Computed values

With TASK, we obtain for Y$_2$C$_3$N$_6$ in C2/m, No. 12 a calculated E$_{gap}$ of 3.78 eV. With BLYP, we obtain for strontium scandate (SrSc$_2$O$_4$) in Fd-3m, No. 227 (lattice fixed to that of CaSc$_2$O$_4$) a calculated E$_{gap}$ of 3.56 eV. Calculations on 2H-WS2 in P63/mmc (at 4 GPa) with HSE06+D3(BJ) yield a calculated E$_{gap}$ of 1.30 eV. Experiment gives WS2 (2H, P63/mmc) at ambient pressure a band gap of 1.35 eV (bulk). Calculations on Li$_2$KCsSe$_2$ in P4mm, No. 99 with HSE06 yield a calculated E$_{gap}$ of 3.27 eV. With HSE12, we obtain for Sn3GeS2Se6 in P3m1 (-2.4% uniaxial strain along [1-100]) a calculated E$_{gap}$ of 0.59 eV. With rVV10, we obtain for PF5 in P63/mmc (at 0.5 GPa) a calculated E$_{gap}$ of 6.90 eV. Calculations on RhAgTe$_2$ in R-3m, No. 166 with MS1 yield a calculated E$_{gap}$ of 0.00 eV. With WC, we obtain for Al$_2$Be$_2$Si$_2$P$_5$N in P1, No. 1 (-3.6% [100] uniaxial strain) a calculated E$_{gap}$ of 0.55 eV. Calculations on PtRhVTi in Pmmm, No. 47 with HSE06 yield a calculated E$_{gap}$ of 0.00 eV. With TASK, we obtain for ordered Cs$_{0.25}$K$_{0.75}$H in I4/mmm, No. 139 a calculated E$_{gap}$ of 5.22 eV. With r2SCAN+D3(BJ), we obtain for ordered AuBr$_{1.5}$Cl$_{0.5}$ in Pm, No. 6 (8 GPa) a calculated E$_{gap}$ of 0.00 eV. With SG4, we obtain for Rb$_3$KCl$_4$F$_4$ in Amm2, No. 38 a calculated E$_{gap}$ of 2.92 eV.